DFT results

Ti3MoN2 (space group C2/m, #12) | PET-OMat-S (machine-learned potential) | volume per atom: 12.6 Å³/atom
Co3Pt4Cu (space group P4/mmm) | DFT (PBEsol) | volume per atom: 13.0 Å³/atom
La2Ir3Ni (space group R-3m, #166) | SevenNet-l3i5 (machine-learned potential) | volume per atom: 18.7 Å³/atom
La3NiIr2Zn3 (space group P-62m) | PET-OMat-S (machine-learned potential) | volume per atom: 20.9 Å³/atom